DFT results

According to DFT-r2SCAN, a Ga atom (bonded to 4 O; 2.59 Å from the defect) at interstitial H (charge -1; as a hydroxyl; nearest metals In at 2.5 Å, In at 2.5 Å, Ga at 2.5 Å, Ga at 2.6 Å and In at 2.6 Å) in amorphous InGaO_x (In/Ga = 1/2) (remark: such values missed their lab check; a learned potential made the glass; metals trap two of the electrons, and in HSE06 such forms are almost never as stable as charge +1; the sign means little, as η is near 1) has a quadrupole coupling C_Q of ⁷¹Ga of -26.3 MHz and a field-gradient asymmetry η of 0.99.
According to HSE06 on r2SCAN geometries, a Ga atom (bonded to 4 O; 3.12 Å from the defect) at interstitial H (charge -1; as H on metal; nearest metals Ga at 1.6 Å, Ga at 2.1 Å, In at 2.9 Å, Ga at 3.0 Å and Ga at 3.0 Å) in amorphous In-Ga oxide (In:Ga = 1:5) (remark: such values missed their lab check; a learned potential made the glass; usually not the lowest form at this charge) has a quadrupole coupling C_Q of ⁷¹Ga of 14.7 MHz.
At the LAK on r2SCAN geometries level, a Ga atom (bonded to 4 O; 3.61 Å from the defect) at an O vacancy with one H 3.9 Å away (charge -1; as H on metal; the missing O was bonded to 2 Ga and 2 Zn; the metals nearest to the vacant site are Ga at 1.4 Å, Ga at 1.7 Å, Ga at 2.1 Å, Ga at 3.0 Å and Ga at 3.6 Å) in amorphous GaZnO_x (Ga/Zn = 5/1) (remark: such values missed their lab check; a learned potential made the glass; metals trap two of the electrons; the sign means little, as η is near 1) shows a quadrupole coupling C_Q of ⁷¹Ga of 7.2 MHz.
At the DFT-r2SCAN level, a Ga atom (bonded to 4 O at 1.83 to 1.90 Å) in a-Ga2O3 (undefected host, quenched structure no. 8) (remark: such values missed their lab check; a learned potential made the glass) shows a quadrupole coupling C_Q of ⁷¹Ga of 12.3 MHz and a field-gradient asymmetry η of 0.07.
According to LAK on r2SCAN geometries, a Ga atom (bonded to 4 O; 3.29 Å from the defect) at an O vacancy with one H 2.6 Å away (charge -1; as H on metal; the missing O was bonded to 3 Ga; the metals nearest to the vacant site are Ga at 1.4 Å, Ga at 1.6 Å, Ga at 2.2 Å, Ga at 3.4 Å and Zn at 3.4 Å) in amorphous GaZnO_x (Ga/Zn = 2/1) (remark: such values missed their lab check; a learned potential made the glass; metals trap two of the electrons) has a quadrupole coupling C_Q of ⁷¹Ga of -12.4 MHz.
At the LAK on r2SCAN geometries level, a Ga atom (with a share of the trapped electrons; neighbours O at 1.88, 1.89 and 1.93 Å; nearest metal Ga at 2.60 Å; 1.42 Å from the defect) at an O vacancy (charge 0; the missing O was bonded to 3 Ga; nearest metals Ga at 1.4 Å, Ga at 1.7 Å, Ga at 2.4 Å, Ga at 3.5 Å and In at 3.6 Å) in a-InGaZnO (In:Ga:Zn = 1:4:1) (remark: such values missed their lab check; a learned potential made the glass; the sign means little, as η is near 1) shows a quadrupole coupling C_Q of ⁷¹Ga of -15.8 MHz and a field-gradient asymmetry η of 0.80.
At the DFT-r2SCAN level, a Ga atom (bonded to 4 O; 3.89 Å from the defect) at an O vacancy holding one H (charge +1; as H on metal; the missing O was bonded to 2 In and 1 Ga; nearest metals Ga at 1.9 Å, In at 1.9 Å, In at 2.5 Å, Ga at 2.9 Å and Zn at 3.0 Å) in a-InGaZnO (In:Ga:Zn = 2:3:1) (remark: such values missed their lab check; a learned potential made the glass) shows a quadrupole coupling C_Q of ⁷¹Ga of -10.2 MHz and a field-gradient asymmetry η of 0.46.
According to HSE06 on r2SCAN geometries, a Ga atom (bonded to 5 O; 3.92 Å from the defect) at an O vacancy (charge +2; the missing O was bonded to 1 Ga and 3 Zn; nearest metals Ga at 2.1 Å, Zn at 2.2 Å, Zn at 2.3 Å, Zn at 2.4 Å and Zn at 3.7 Å) in amorphous GaZnO_x (Ga/Zn = 1/1) (remark: such values missed their lab check; a learned potential made the glass) has a quadrupole coupling C_Q of ⁷¹Ga of -21.0 MHz.